First-principles data

HSE06 on r2SCAN geometries gives an O atom (bonded to 1 In, 1 Ga and 2 Zn; 3.08 Å from the defect) at interstitial H (charge -1; as H on metal; nearest metals Zn at 1.7 Å, Zn at 1.8 Å, Ga at 3.0 Å, Ga at 3.0 Å and Zn at 3.2 Å) in amorphous InGaZnO4 (remark: such values missed their lab check; a learned potential made the glass; usually not the lowest form at this charge; the sign means little, as η is near 1) a C_Q(¹⁷O) of -2.95 MHz.